Calculated properties

PET-OMat-S (machine-learned potential) run on TaNbCo3Cu (space group R3m), under biaxial strain of +1.5% in the (0001) plane finished: lowest zone-centre optic mode frequency (negative when imaginary) = -26.76 cm-1
r2SCAN+SOC run on AgMg2Ga (space group R3m) (remark: doubtful) finished: DOS within ~0.2 eV of E_F = 0.312 states/eV per atom
DFT (PBEsol) run on HfTi2In (space group P4/mmm) finished: lowest zone-centre optic mode frequency (negative when imaginary) = 122.9 cm-1
BLYP run on YTlSnI6 (space group P312) finished: incompressibility = 10 GPa
DFT-LDA run on Cs4H2ClBr (space group P2/m), at 6 gigapascals finished: calculated smallest valence-to-conduction band gap at the same k-point = 2.518 eV
r2SCAN meta-GGA run on MgZnSiO4 (space group Imma) finished: ρ_calc = 4.510 g/cm³, ⟨d_NN⟩ = 1.838 angstrom, a-axis lattice constant = 5.644 angstrom, b-axis lattice constant = 5.761 angstrom, c-axis length = 8.233 angstrom, average of the 6 shortest interatomic distances from the Si site = 1.824 angstrom
PET-MAD-S 1.6 (machine-learned potential) run on Pb2CGe (space group P6_3mc) finished: lowest zone-centre optic mode frequency (negative when imaginary) = 27.09 cm-1
PET-OMAD-S+D3(BJ) (machine-learned potential) run on Cs2SnClBr5 (space group I4mm) finished: Hill shear modulus = 10.03 GPa, isotropic Young's modulus in the Voigt–Reuss–Hill (VRH) scheme = 25.13 GPa, single-crystal elastic constant C11 = 33.18 GPa, single-crystal elastic constant C12 = 6.15 GPa, single-crystal elastic constant C13 = 12.08 GPa, single-crystal elastic constant C33 = 25.68 GPa
r2SCAN meta-GGA run on PbRhF6 (space group R-3) finished: lowest zone-centre optic mode frequency (negative when imaginary) = -94.64 cm-1
PET-OMat-S (machine-learned potential) run on D03 triiron aluminide, under biaxial strain of +1.2% in the (111) plane finished: strain energy = 3.480 meV per atom, average in-plane normal stress (+ tensile, − compressive) = 3.857 GPa
DFT (PBEsol) run on LaRh2Cu4 (space group I4/mmm) (remark: without LO-TO splitting) finished: ω_max(Γ) = 271 cm-1
r2SCAN meta-GGA run on Ta2WMoC4 (space group Pmm2) finished: intrinsic resistivity at 300 K = 81.5 μΩ-cm
r2SCAN meta-GGA run on Ga5P3AsSb (space group R3m) (remark: without LO-TO splitting) finished: ω_max(Γ) = 373 cm-1
r2SCAN meta-GGA run on TiGeO4 (space group Cmmm) (remark: without LO-TO splitting) finished: ω_max(Γ) = 826 cm-1
r2SCAN meta-GGA run on LiFeO3 (space group R-3) finished: cell volume per atom = 9.2 A^3/atom
HSE06 hybrid DFT run on Be2CdZn2S5 (space group R3m), under biaxial strain of +3% in the (11-20) plane finished: calculated smallest valence-to-conduction band gap at the same k-point = 2.801 eV, strain energy = 15.47 meV per atom, average in-plane normal stress (+ tensile, − compressive) = 4.278 GPa